Calculated properties

formula, space group, case, theory, computed band gap [eV]
BeZn3Te4, P-43m, -0.75% biaxial strain in the (111) plane, WC, 1.7
V3PtB4, "Pmmm, orthorhombic", -, optPBE-vdW, 0.0
InGa3P2As2, "P3m1, trigonal", P = 2 GPa, RS-DDH, 1.3
SnAgSb, "P4/nmm, tetragonal", -, HSE06 hybrid DFT, 0.0
LaIrCoO6, P312, -, r2SCAN meta-GGA, 0.0
BaAlGaSe4, Ama2, +3% uniaxial strain along [001], DD-RSH-CAM, 3.9
HfAgSn2, "P4/mmm, tetragonal", -, HSE06 hybrid DFT, 0.0
ScPdZn, "Cmcm, orthorhombic", -, HSE12, 0.0
Ba3MoO6, "C2/m, monoclinic", biaxially strained by +0.75% in the (001) plane, HISS+SOC, 4.1
Cd2Ga2O5, "R3m, rhombohedral", -, SCAN, 0.3
La4SnSe3, "I4/mmm, tetragonal", -, HISS, 0.0
TaRuNiCu, "P-1, triclinic", -, HSE06 hybrid DFT, 0.0